Computed values

compound, functional, result
Zn on Ga's site in free-standing monolayer GaSe, HSE06 hybrid DFT, thermodynamically stable charge state with the Fermi level at mid-gap -1 e; most positive stable charge state 1 e; q_min (stable charge states) -1 e
adsorbed Hf atom (Hf_ad) on free-standing monolayer 1T-PtSe2, HSE06 hybrid DFT, thermodynamically stable charge state with the Fermi level at mid-gap 0.00 e; most positive stable charge state 1 e; q_min (stable charge states) -1 e
Al on Se's site in free-standing monolayer 2H-WSe2, dielectric-dependent range-separated hybrid r2SCAN, thermodynamically stable charge state with the Fermi level at mid-gap 0.00 e; most positive stable charge state 1 e; q_min (stable charge states) -1 e
chromium atom replacing selenium in a free-standing 2H-MoSe2 monolayer, rev-vdW-DF2, thermodynamically stable charge state with the Fermi level at mid-gap 0.00 e